{"compound": "YHfPt₆", "space_group": "P4/mmm, no. 123", "system": "neutral missing Pt atom (v(Pt)) (next to 8 Pt and 4 Y), 32-atom simulation cell, with respect to the elemental phases", "method": "DFT-HSE06", "remark": "doubtful: it includes the strain energy of another functional's geometry", "defect formation energy [eV]": 2.00}
{"compound": "WRu₂Si", "space_group": "P4/mmm, no. 123", "method": "PBEsol+DMFT", "largest local d moment surviving at long times in the paramagnet [μB]": 0.064, "highest instantaneous on-site magnetic moment of the d electrons [μB]": 1.454, "mass enhancement m*/m": 1.075}
{"compound": "HfS(100) surface", "space_group": "I4₁md, no. 109", "system": "t_film = 11.8 Å", "method": "HSEsol", "remark": "doubtful: it includes the strain energy of another functional's geometry", "γ_surf [J m⁻²]": 2.00}
{"compound": "VNiSi(100) surface", "space_group": "Pnma, no. 62", "system": "t_film = 8.9 Å", "method": "DFT-r2SCAN", "remark": "doubtful: the cells may be in different spin or electronic states, so their differences needn't come from the stated change", "average DOS within approximately ±0.2 eV of the Fermi level [states/eV per atom]": 0.661}
{"compound": "Cd₂GeAs₄", "space_group": "Pnma, no. 62", "system": "vanadium replacing Cd, 1/8 substitution", "method": "MGGAC", "net magnetic moment of the simulation cell (spin only) [μB]": 2.985, "maximum spin magnetic moment on a single atom [μB]": 2.532}
{"compound": "V₄AgGaC₂(11-20) surface", "space_group": "P-6m2, no. 187", "system": "t_film = 5.8 Å", "method": "DFT-PBEsol", "average DOS within approximately ±0.2 eV of the Fermi level [states/eV per atom]": 0.789}
{"compound": "Fe₅GaP", "space_group": "P4/mmm, no. 123", "system": "neutral Fe-on-P antisite (Fe(P)), 28-atom simulation cell, with respect to the elemental phases", "method": "MACE-MPA-0 (machine-learned potential)", "defect formation energy [eV]": 2.57}
{"compound": "Cu₈LiZn₅", "space_group": "C2/m, no. 12", "method": "PET-MAD-S 1.6 (machine-learned potential)", "modulus of rigidity (Hill average) [GPa]": 52.10, "aggregate Young's modulus Y (VRH) [GPa]": 135.2, "maximum zone-centre vibrational frequency of the computational cell [cm^-1]": 451.7, "excess enthalpy over a mechanical mixture of Immm Cu₄Zn₃ and Immm Cu₄Li₃ [meV per atom]": -25.73, "Hill-averaged Poisson ratio": 0.297, "aggregate compressional wave velocity V_P [km/s]": 4.702}
{"compound": "BaMg₆Zn₄", "space_group": "P-6m2, no. 187", "method": "DFT-HSE06", "remark": "doubtful", "average DOS within approximately ±0.4 eV of the Fermi level [states/eV per atom]": 0.336}
{"compound": "Tl2VCl3F3", "space_group": "Fmm2", "method": "DFT-r2SCAN", "density [g/cc]": 5.050, "mean nearest-neighbor separation [Å]": 2.305, "unit-cell parameter a [Å]": 8.666, "cell length b [Å]": 9.534, "c-axis lattice parameter [Å]": 9.918, "mean nearest-neighbour (NN) separation for fluorine [Å]": 1.806}
{"compound": "TiV5Sn2", "space_group": "P-4m2", "system": "Ta substituting for Ti, 1 in 4", "method": "DFT-HSE06", "remark": "doubtful: the cells may differ in a second way, such as a distortion that only some of them made, so their differences needn't come from the stated change", "average DOS within approximately ±0.4 eV of the Fermi level [states/eV per atom]": 0.793}
{"compound": "NbIr₂Cu", "system": "(100) slab, ~8 Å thick ({110} of the parent tetragonal lattice), outermost Cu replaced by Zn", "method": "TM", "average DOS within approximately ±0.2 eV of the Fermi level [states/eV per atom]": 0.918}